Simulation summary

According to LDA, Se substituting for Bi in Ca4Bi2O [I4/mmm] (1 in 10) has a calculated widest gap near the Fermi level of 0.927 eV and a calculated gap between filled and empty levels of 0.000 eV.

At the optB88-vdW level, a Nb_{Sc} center in ScRhZn4 [F-43m] (1 out of 4) shows a net spin moment of the cell of 1.998 μB and a largest spin moment on one atom of 0.965 μB.

At the r2SCAN+SOC level, a neutral V_{La} center in La2AgCu4Ge3 [P-4m2] (30-atom cell, μi = μi(pure element)) (remark: doubtful: it includes the strain energy of another functional's geometry) shows a defect formation energy of 4.50 eV.

According to HSE06, GeSiC(100) surface [I41md] (film thickness 10.0 Å) (remark: doubtful: it includes the strain energy of another functional's geometry) has a surface energy of 1.29 J/m2.

According to PBEsol, a neutral Cu_{i} center in rock-salt potassium hydride (32-site supercell, μ_H at the H-rich limit) has a defect formation energy of 1.92 eV.

According to PBEsol, the (001) surface of Ir2Ni8Zn [C2/m] (10.9 Å film) has a surface energy of 3.17 J/m2.

At the optB88-vdW level, Sr2N2F [C2/c] shows a density of states within about 0.2 eV of the Fermi level of 0.334 states/eV per atom.

At the PBEsol+U level, a (001) surface slab of potassium permanganate (KMnO4) (thickness t ≈ 11 Å) shows an electron affinity of 5.28 eV.

At the r²SCAN level, a Zr_{Hf} center in Mg2HfTiN4 [P2/m] (1 out of 4) shows a lattice constant a of 5.355 Å, a lattice constant b of 3.104 Å, a lattice constant c of 5.365 Å, a mean distance from the doped site to its 6 nearest neighbours of 2.184 Å and a change in volume per atom of 0.391 %.

According to r²SCAN, La2PdNiCu(010) surface [P21/m] (film thickness 4.1 Å) has a surface energy of 1.02 J/m2.

At the LDA level, La2RuSi [R3m] shows a calculated band gap of 0.00 eV.

At the N12 level, Na4Lu4SeS7 [R3m] shows a mean electron mass of 0.54 m_e.

At the rev-vdW-DF2 level, a Sb_{Te} center (site 5 of 6) in WMo3S2Te6 [P3m1] (1 out of 18) shows a lattice constant a of 3.444 Å, a lattice constant c of 27.08 Å, a mean distance from the doped site to its 3 nearest neighbours of 2.795 Å and a change in volume per atom of -0.270 %.

According to MS1, the (001) surface of WInO4 [P21/c] (10.6 Å film) has an ionization energy of 6.04 eV.

According to HSE06, Ca2GeS4 [Fddd] has an energy of formation of -1.49 eV/atom.

At the HSE06 level, a neutral Au_{Ga} center (site 3 of 3) in Y2Au3AgGa4 [P-4m2] (30-atom supercell) shows a density of states within about 0.4 eV of the Fermi level of 0.371 states/eV per atom.

According to OFR2, Pd2Se3(0001) surface [R-3c] (film thickness 8.2 Å) has a work function of 5.19 eV.

According to BLYP+D3, Cd2Hg4Se5S [P1] (remark: doubtful: it includes the strain energy of another functional's geometry) has an energy of mixing from CdHg2Se3 and CdHg2S3 in the Cc structure of 1.623 meV/atom.

According to PBEsol, a neutral V_{Sb} center in CsSnSb [C2/m] (36-atom cell, μi = μi(pure element)) has a defect formation energy of 0.66 eV.

At the vdW-DF level, a neutral V_{Pt} center in ZrIr2Pt [P4/mmm] (32-atom cell, μi = μi(pure element)) (remark: doubtful: it includes the strain energy of another functional's geometry) shows a defect formation energy of 2.66 eV.

According to HSE06, a Lu_{Ti} center (site 3 of 3) in Ba2Ti6O13 [C2/m] (1 out of 12) has a substitution energy of -0.86 eV.

At the r2SCAN+SOC level, a neutral V_{Tl} center (site 2 of 2) in AuTlSb [Pna21] (24-atom cell, μi = μi(pure element)) (remark: doubtful: it includes the strain energy of another functional's geometry) shows a defect formation energy of 0.74 eV.

According to LDA, an atomically thin sheet of Cu2TiTe3 [P21/m] (number of layers: 2) has a density of states within about 0.2 eV of the Fermi level of 0.247 states/eV per atom.

According to PBEsol, Na2AuCoO4(010) surface [Amm2] (film thickness 9.0 Å) (remark: not the ground state) has a work function of 3.99 eV.

According to r²SCAN, Ta2WMo6(100) surface [C2/m] (film thickness 12.2 Å) has a surface energy of 3.29 J/m2.

According to PBEsol+DMFT, Nb2CrFe3(10-10) surface [P63/mmc] (film thickness 8.3 Å) has a largest lasting moment of a d shell in the paramagnet of 1.181 μB, a largest instantaneous moment of a d shell of 2.122 μB and a mass enhancement of the quasiparticles of 1.704.

According to HSE06, BaAuSn [P63/mmc] has a density of states within about 0.2 eV of the Fermi level of 0.855 states/eV per atom.

According to PBEsol, ZnCd3Te4 [P1] has an energy of mixing from ZnTe and CdTe in the I4/m structure of 5.801 meV/atom.

According to HSEsol, TiPtAu [I4mm] has a density of states within about 0.4 eV of the Fermi level of 0.303 states/eV per atom.

At the HSE06 level, a W_{Nb} center (site 1 of 2) in NbMo3N4 [P3m1] (W doping level: 16.7%) (remark: doubtful: the cell isn't fully relaxed) shows a density of states within about 0.4 eV of the Fermi level of 0.280 states/eV per atom.

According to r2SCAN+D3(BJ), Ga2TeS [Cm] has a volume of 25.8 Å³/atom.

At the PBEsol level, a Cd_{Zn} center (site 1 of 3) in RhPd4Zn5 [P4/mmm] (1 out of 20) shows a substitution energy of 0.61 eV.